Computed values

With LAK on r2SCAN geometries, we obtain for a Zn atom (bonded to 4 O; 3.05 Å from the defect) at an O vacancy (charge +2; the missing O was bonded to 2 In and 1 Zn; nearest metals Zn at 2.0 Å, In at 2.5 Å, In at 2.6 Å, Zn at 2.8 Å and Zn at 3.0 Å) in melt-quenched amorphous InGaZnO4 (quench rate 270 K/ps) (remark: such values missed their lab check; a learned potential made the glass; includes a lasting rearrangement of the glass; the sign means little, as η is near 1) a ⁶⁷Zn quadrupole coupling C_Q (eQV_zz/h) of 22.7 MHz.